Formula, Symmetry, System, measured, Functional, Remark, Result
tetragonal Tc2RhSi2, "I4/mmm, no. 139", -, -, linear response in r²SCAN, -, electron-phonon coupling λ in r2SCAN 0.97
monoclinic Bi2CdS4, "C2/m, no. 12", -, -, r²SCAN, without LO-TO splitting, highest zone-center phonon 295 cm-1
Pd3H4, Pm-3m, -, -, r²SCAN, -, formation energy -0.03 eV/atom
trigonal Ca4Hf5N8, "P-3m1, no. 164", -, -, r²SCAN+rVV10, -, density 8.35 g/cm³; energy above competing phases 30 meV/atom; cohesive energy 6.52 eV/atom; states at Fermi level 0.19 per eV per atom
tetragonal RbOs2P2, "I4/mmm, no. 139", -, -, r²SCAN, -, resistivity at 300 K 19.4 μΩ cm
monoclinic RbMnS2, "C2/c, no. 15", -, -, HSE06, -, calculated band gap 1.31 eV
CaLa3C6, R3c, -, -, r²SCAN, -, formation energy -0.22 eV/atom
orthorhombic SrHfSeS2, "Pnma, no. 62", -, -, G₀W₀@r²SCAN, -, "calculated excess of the least direct gap over the band gap by G0W0, before the exciton 0.00 eV"
RbAlBr4, Pnma, -, -, r²SCAN, -, density 3.27 g/cm³; energy above competing phases -110 meV/atom; cohesive energy 3.22 eV/atom
Hf2NS, P63/mmc, -, -, PBEsol, -, density 11.95 g/cm³; states at Fermi level 0.40 per eV per atom
rhombohedral ScMg6, "R-3m, no. 166", -, -, isotropic Eliashberg theory in PBEsol, -, superconducting temperature by isotropic Eliashberg theory 0.0 K
Ni3In2Ga, P6/mmm, -, -, r²SCAN, -, volume 16.1 Å³/atom
monoclinic GaSbO3, "Pc, no. 7", -, -, r²SCAN, -, formation energy -1.69 eV/atom
YOTeI, P4/nmm, -, -, r²SCAN+rVV10, -, magnetic moment 0.00 μB/atom
tetragonal BaCd2In2, "I4/mmm, no. 139", -, -, "r²SCAN, for the best-conducting or the mean polarisation", -, energy of the lowest plasmon for the best-conducting or the mean polarisation 9.04 eV
orthorhombic NdGaSb2, "C2221, no. 20", -, "NdGaSb2 (tetragonal, I41/amd): density 7.209 g/cm³ (single crystal, calculated from X-ray cell)", r²SCAN+rVV10, -, density 7.16 g/cm³; energy above competing phases 42 meV/atom; states at Fermi level 0.21 per eV per atom
tetragonal LiAlCl4, "I-4, no. 82", "gap: HSE06, wavelength: 589, thickness: 500", -, "r²SCAN+rVV10 with independent particles and HSE06's gap, at 589 nm", -, "refractive index at 589 nm, if that lies below the direct gap 1.64; birefringence at 589 nm, if that lies below the direct gap 0.001"
hexagonal Tl3OBr, "P63/mmc, no. 194", -, -, r²SCAN+rVV10, -, mean mass of the heavier carrier 0.43 mₑ
rhombohedral KPd2S3, "R-3m, no. 166", -, -, r²SCAN, -, magnetic moment 0.00 μB/atom
rhombohedral CaTaN2, "R-3m, no. 166", -, -, r²SCAN+rVV10, -, width of the clear window above the lowest plasmon 0.00 eV; width of the hyperbolic range of photon energy 0.48 eV; chroma C* 2; lightness L* 57; redness a* 2; yellowness b* 0.00
trigonal CaCuI, "P-3m1, no. 164", -, -, r²SCAN+rVV10, -, magnetic moment 0.00 μB/atom
cubic LiRhAl2, "Fm-3m, no. 225", -, -, PBEsol, -, magnetic moment 0.00 μB/atom
trigonal LaMgAsI2, "P3m1, no. 156", -, -, G0W0 with spin-orbit coupling, -, calculated band gap 2.79 eV
monoclinic LiBH3, "C2/c, no. 15", -, -, r²SCAN, -, formation energy -0.37 eV/atom
tetragonal SrPt2Al2, "I4/mmm, no. 139", -, -, r²SCAN, -, mean absorption of a small sphere in water from 700 to 1350 nm 4.1 μm² per μm³; mean absorption of a small sphere in water from 400 to 700 nm 30.8 μm² per μm³
hexagonal MnNiGa, P63/mmc, -, -, r²SCAN, -, volume 13.0 Å³/atom
hexagonal Th2FeSi3, "P6/mmm, no. 191", -, -, "r²SCAN, from the optical spectrum", -, plasma energy of the free electrons 1.72 eV
triclinic As8O11, "P1, no. 1", -, -, "an independent-particle absorption spectrum (r²SCAN, shifted to G0W0's gap)", -, birefringence at 230 nm 0.728; refractive index at 230 nm 1.91; calculated height of the onset of absorption above the band gap 0.20 eV
orthorhombic Cs2Pd3Se4, "Fmmm, no. 69", -, -, r²SCAN+rVV10, -, formation energy -0.86 eV/atom
rhombohedral Tl3OCl, "R-3, no. 148", -, -, HSE06, -, calculated band gap 1.68 eV
rhombohedral NiAlSi2, "R-3m, no. 166", -, -, r²SCAN+rVV10, -, volume 15.1 Å³/atom
monoclinic Hg2NbF6, "C2/m, no. 12", ISPIN = 1, -, vdW-DF3-opt2, -, formation energy -2.47 eV/atom